Computed values

Q: What does r²SCAN+rVV10 give for Pca2₁ Hf0.5Zr0.5O2 with 6.25% Sn on the cation sites ((111) film at -2% biaxial strain, one quasi-random Hf15Zr15Sn2O64 cell)?
A: The effective coordination number of Sn is 6.7, the average bond length of Sn is 2.109 Å, the effective coordination number of Hf is 6.8, the average bond length of Hf is 2.118 Å, the effective coordination number of Zr is 6.8 and the average bond length of Zr is 2.131 Å.

Q: What does r²SCAN+rVV10 give for antipolar orthorhombic (Pbca) HfO2 with Sn on 6.25% of the cation sites (clamped to the polar phase's (001) plane at 0% biaxial strain, in its own lowest orientation, one quasi-random Hf30Sn2O64 cell)?
A: The effective coordination number of Sn is 6.9, the average bond length of Sn is 2.127 Å, the effective coordination number of Hf is 6.9, the average bond length of Hf is 2.133 Å, the effective coordination number of O is 3.5 and the average bond length of O is 2.131 Å.